{"formula": "NiAs", "sg": "F-43m", "xc": "SevenNet-l3i5 (machine-learned potential)", "remark": "doubtful", "energy relative to the Cmc21 structure [meV/atom]": 278.8}